Calculated properties

Task: estimate the CCSD(T)//ωB97X-D3(BJ) result for the gas-phase dissociative ionization e⁻ + SbH(iPr)2 → Sb(iPr)2⁺ + H + 2 e⁻ (remark: not checked against measurements).
Answer: thermodynamic energy threshold E_thr at 0 K 9.96 eV

Task: estimate the r2SCAN-D4//ωB97X-D3(BJ) result for the gas-phase ion-pair formation e⁻ + Se(NEt2)(OH) → Se(OH)⁻ + NEt2⁺ (rearranged) + e⁻ (remark: not checked against measurements).
Answer: thermodynamic energy threshold E_thr at 0 K 5.62 eV

Task: estimate the PBE0-D3(BJ)//ωB97X-D3(BJ) result for the gas-phase dissociative electron attachment e⁻ + ScPhCl2 → ScPhCl⁻ (rearranged) + Cl (remark: not checked against measurements).
Answer: thermodynamic energy threshold E_thr at 0 K 4.17 eV

Task: estimate the CCSD(T)//ωB97X-D3(BJ) result for the gas-phase ion-pair formation e⁻ + BMe(NMe2)2 → BMe(NMe2)⁺ + NMe2⁻ + e⁻ (remark: not checked against measurements).
Answer: thermodynamic energy threshold E_thr at 0 K 9.87 eV

Q: What does B2GP-PLYP-D3(BJ)//ωB97X-D3(BJ) give for the gas-phase ion-pair formation e⁻ + W(vtms)(CO)4 → W(vtms)(CO)3⁻ (rearranged) + CO⁺ + e⁻ (vtms: vinyltrimethylsilane) (remark: not checked against measurements)?
A: The thermodynamic energy threshold E_thr at 0 K is 14.14 eV.

Q: What does PBE0-D3(BJ)//ωB97X-D3(BJ) give for the gas-phase dissociative ionization e⁻ + NbF5(NHMe2) → NbF4(NHMe2)⁺ + F + 2 e⁻ (remark: not checked against measurements)?
A: The thermodynamic energy threshold E_thr at 0 K is 12.20 eV.

Q: What does r2SCAN-D4//ωB97X-D3(BJ) give for the gas-phase dissociative ionization e⁻ + Se(NMe2) → Se + NMe2⁺ (rearranged) + 2 e⁻ (remark: not checked against measurements)?
A: The thermodynamic energy threshold E_thr at 0 K is 8.45 eV.

Q: What does ωB97M-V//ωB97X-D3(BJ) give for the gas-phase ion-pair formation e⁻ + Fe(dmbd)(CO)3 → Fe(CO)3⁻ + dmbd⁺ + e⁻ (dmbd: 2,3-dimethylbutadiene) (remark: not checked against measurements; the double hybrid and the other functionals disagree; a ground state's spin is unsure)?
A: The thermodynamic energy threshold E_thr at 0 K is 9.45 eV.